Calculated properties

Sr2MgPd4Bi3 (space group P-4m2) by r2SCAN+rVV10 => Mg NQCC (absolute value) 4.11 MHz, highest Mg NQR frequency 1.23 MHz
CsZnPuSe3 (space group Cmcm) by r2SCAN+rVV10 => Zn NQCC (absolute value) 12.0 MHz, highest Zn NQR frequency 3.59 MHz
NaZnInCl4 (space group P21/m) by r2SCAN+rVV10 => Zn NQCC (absolute value) 3.35 MHz, highest Zn NQR frequency 0.939 MHz, In-site V_zz -2.99 ×10²¹ V/m², EFG asymmetry (In) 0.22, In NQCC (absolute value) 55.9 MHz, highest In NQR frequency 9.27 MHz
SrMgSbBr (space group R-3m) by r2SCAN+rVV10 => Mg NQCC (absolute value) 0.199 MHz, highest Mg NQR frequency 0.060 MHz, Sb-site V_zz -0.79 ×10²¹ V/m², EFG asymmetry (Sb) 0.00, Sb NQCC (absolute value) 10.4 MHz, highest Sb NQR frequency 3.11 MHz
BaCoRhGe2 (space group I-4m2) by DFT-r2SCAN => Ge NQCC (absolute value) 21.1 MHz, highest Ge NQR frequency 3.50 MHz
NbMn2Pd8 (space group C2/m) by DFT-r2SCAN => Mn NQCC (absolute value) 11.1 MHz, highest Mn NQR frequency 3.00 MHz
Mg2Pd5ZnB2 (space group P4/mbm) by DFT-r2SCAN => Zn NQCC (absolute value) 3.10 MHz, highest Zn NQR frequency 0.929 MHz, B-site V_zz -0.50 ×10²¹ V/m², EFG asymmetry (B) 0.39, B NQCC (absolute value) 0.488 MHz, highest B NQR frequency 0.250 MHz
Ruddlesden–Popper NaSmTiO4 (space group P4/nmm) by DFT-r2SCAN => Ti NQCC (absolute value) 13.9 MHz, highest Ti NQR frequency 2.98 MHz
K3Sc3CrTe8 (space group R-3m) by r2SCAN+rVV10 => Sc NQCC (absolute value) 3.99 MHz, highest Sc NQR frequency 0.780 MHz, Cr-site V_zz -1.16 ×10²¹ V/m², EFG asymmetry (Cr) 0.05, Cr NQCC (absolute value) 4.22 MHz, highest Cr NQR frequency 2.11 MHz
NdMnGeH (space group P4/nmm) by DFT-r2SCAN => Ge NQCC (absolute value) 22.4 MHz, highest Ge NQR frequency 3.73 MHz, H-site V_zz -0.11 ×10²¹ V/m², EFG asymmetry (H) 0.00, H NQCC (absolute value) 0.0073 MHz, highest H NQR frequency 0.0055 MHz
BaAl(BO3)F2 (space group P-62c) by DFT-r2SCAN => Al NQCC (absolute value) 5.48 MHz, highest Al NQR frequency 1.65 MHz, B-site V_zz 2.56 ×10²¹ V/m², EFG asymmetry (B) 0.00, B NQCC (absolute value) 2.51 MHz, highest B NQR frequency 1.26 MHz
CaLaPt4In2 (space group P-6m2) by DFT-r2SCAN => La NQCC (absolute value) 34.9 MHz, highest La NQR frequency 7.49 MHz, In-site V_zz 17.0 ×10²¹ V/m², EFG asymmetry (In) 0.00, In NQCC (absolute value) 317 MHz, highest In NQR frequency 52.8 MHz
KNaBa2I6 (space group R3) by r2SCAN+rVV10 => Na NQCC (absolute value) 0.075 MHz, highest Na NQR frequency 0.037 MHz
LaMn2Rh3 (space group P6/mmm) by DFT-r2SCAN => Mn NQCC (absolute value) 48.2 MHz, highest Mn NQR frequency 14.5 MHz, Rh-site V_zz -7.30 ×10²¹ V/m², EFG asymmetry (Rh) 0.12
AgPbInCl6 (space group P-31c) by r2SCAN+rVV10 => In NQCC (absolute value) 0.807 MHz, highest In NQR frequency 0.134 MHz, Cl-site V_zz 11.2 ×10²¹ V/m², EFG asymmetry (Cl) 0.84, Cl NQCC (absolute value) 22.1 MHz, highest Cl NQR frequency 12.3 MHz
RbBaDyBr6 (space group P-31c) by r2SCAN+rVV10 => Ba NQCC (absolute value) 28.8 MHz, highest Ba NQR frequency 14.4 MHz, Br-site V_zz 7.49 ×10²¹ V/m², EFG asymmetry (Br) 0.82, Br NQCC (absolute value) 55.9 MHz, highest Br NQR frequency 30.9 MHz
TiVPt2 (space group P4/mmm) by DFT-r2SCAN => V NQCC (absolute value) 2.48 MHz, highest V NQR frequency 0.531 MHz
Rb2CaPbBi2 (space group Ibam) by r2SCAN+rVV10 => Ca NQCC (absolute value) 1.04 MHz, highest Ca NQR frequency 0.219 MHz, Pb-site V_zz -8.92 ×10²¹ V/m², EFG asymmetry (Pb) 0.34, Bi-site V_zz 44.5 ×10²¹ V/m², EFG asymmetry (Bi) 0.89
TiReSi (space group P-62m) by DFT-r2SCAN => Re NQCC (absolute value) 609 MHz, highest Re NQR frequency 181 MHz
NiRh2Pd2 (space group P-3m1) by DFT-r2SCAN => Pd NQCC (absolute value) 66.6 MHz, highest Pd NQR frequency 20.0 MHz
RbCuAuBr6 (space group P1) by r2SCAN+U+rVV10 => Cu NQCC (absolute value) 45.8 MHz, highest Cu NQR frequency 23.1 MHz
MnNi2Cu (space group I-4m2) by DFT-r2SCAN => Cu NQCC (absolute value) 3.02 MHz, highest Cu NQR frequency 1.54 MHz
PdZn2Al (space group P4/mmm) by DFT-r2SCAN => Zn NQCC (absolute value) 2.75 MHz, highest Zn NQR frequency 0.771 MHz, Al-site V_zz 0.70 ×10²¹ V/m², EFG asymmetry (Al) 0.00, Al NQCC (absolute value) 2.48 MHz, highest Al NQR frequency 0.743 MHz
Ca4MgZnGa2 (space group R-3m) by DFT-r2SCAN => Zn NQCC (absolute value) 2.61 MHz, highest Zn NQR frequency 0.784 MHz, Ga-site V_zz 0.46 ×10²¹ V/m², EFG asymmetry (Ga) 0.00, Ga NQCC (absolute value) 1.89 MHz, highest Ga NQR frequency 0.946 MHz
Sr2BiPuO6 (space group C2/m) by r2SCAN+U => Bi NQCC (absolute value) 41.3 MHz, highest Bi NQR frequency 6.61 MHz
C24H24N2O2 (space group P-1) by r2SCAN+rVV10 => N NQCC (absolute value) 3.56 MHz, highest N NQR frequency 2.92 MHz
SrCuScS3 (space group C2/m) by DFT-r2SCAN => Cu NQCC (absolute value) 11.3 MHz, highest Cu NQR frequency 6.04 MHz, Sc-site V_zz 1.01 ×10²¹ V/m², EFG asymmetry (Sc) 0.99, Sc NQCC (absolute value) 5.35 MHz, highest Sc NQR frequency 1.03 MHz
SrCa3(CO3)4 (space group R32) by DFT-r2SCAN => Ca NQCC (absolute value) 1.44 MHz, highest Ca NQR frequency 0.309 MHz
La3Mg2Zn (space group P4/mmm) by DFT-r2SCAN => Zn NQCC (absolute value) 0.437 MHz, highest Zn NQR frequency 0.131 MHz
TbMnInBr6 (space group P-31c) by r2SCAN+U+rVV10 => In NQCC (absolute value) 8.98 MHz, highest In NQR frequency 1.50 MHz, Br-site V_zz -11.5 ×10²¹ V/m², EFG asymmetry (Br) 0.40, Br NQCC (absolute value) 85.7 MHz, highest Br NQR frequency 44.0 MHz
V2Co2Pt (space group P4/mbm) by DFT-r2SCAN => Co NQCC (absolute value) 53.8 MHz, highest Co NQR frequency 11.4 MHz
Ni8BAs2 (space group C2/m) by DFT-r2SCAN => As NQCC (absolute value) 26.7 MHz, highest As NQR frequency 13.8 MHz